DFT results

* La3CuGeS7 (P63), neutral Ge vacancy, Ge-rich: DFT (r2SCAN) E_f 3.89 eV
* Ti4InN (No. 63), neutral Ti-site vacancy (V_Ti), Wyckoff site 8f, x = 0, y = 0.2, z = 0.5, Ti-rich chemical potential: DFT (r2SCAN) E_f 1.54 eV
* SrCaGe (No. 62), neutral Ca-site vacancy (V_Ca), Ca-rich chemical potentials: DFT (r2SCAN) E_f 2.59 eV